a-SiO2 surface at a coverage of 4.1 OH/nm², band of the umbrella of SiH3 bonded to O (one mode per cell) at the reacting site after the step O-H* + SiH3(NiPr2) → O-SiH3* + HNiPr2, A_cell = 1.5 nm²; PBEsol (remark: not checked against measurements; one small patch, and a learned potential made the glass; the product may have lower forms); IR intensity per cell with the field normal to the surface: 15 km/mol
Si(110) slab with H atoms on the remaining surface sites, band of the Si-H stretch of SiH bonded to Ge and two Si (one mode per cell) at the reacting site after the step SiH2Cl2(g) → SiH2Cl* + Cl* (at two bonded surface atoms (bare Ge and bare Ge)), A_cell = 1.3 nm²; PBEsol (remark: not checked against measurements; the product may have lower forms); IR intensity per cell with the field normal to the surface: 1.5 km/mol